r²SCAN run on 4H-carborundum, pair made of a native C interstitial and a native C interstitial, polytype 4H, total charge Q = +1, local symmetry Cs finished: minimum C-C bond distance at the defect site = 1.327 Å, total magnetic moment (spin contribution) = 1 Bohr magnetons